Calculated properties

rev-vdW-DF2 predicts that the (103) face of Al$_{3}$Ti (titanium trialuminide) [I4/mmm, No. 139] (outer planes as cut: Al/Al/Al/Ti at depths of 0.0/0.6/1.1/1.7 Å, axes: 3.8 × 3.8 × 8.6 Å) (remark: not checked against measurements) has a surface energy (at mid-range chemical potentials) of 1.65 J/m², a surface energy (Al-poor limit) of 1.78 J/m² and a surface energy (Al-rich limit) of 1.52 J/m².
ωB97M-V//r2SCAN+rVV10 predicts that InMe3 adsorbed on hydroxylated monoclinic HfO2(001), with 7.6 bridging OH per nm² (coverage 0.95 per nm², intact) (remark: not checked against measurements) has an adsorption energy (negative if bound) of -1.24 eV.
ωB97M-V/SMD//B3LYP-D4 predicts that the aqueous Ge(OH)$_{3}$-OGeH$_{3}$ + HF + H$_{3}$O⁺ reaction (Ge–O cleavage, GeO$_{2}$ cluster model) (3 further explicit waters, etchant at 1 mol/L, its parts already together, a second alternative to the lowest path found, associative path) (remark: this method missed its lab check) has a Gibbs energy barrier at 25 °C (largest rise from the reactants or any minimum reached first) of 39.7 kJ/mol.
ωB97X-D3(BJ) gives gaseous TaCl4(dmp)⁺ (doublet, cation of: tetrachloro(3-dimethylaminopropyl)tantalum) (remark: the ion is at best metastable) a zero-point energy of 4.779 eV.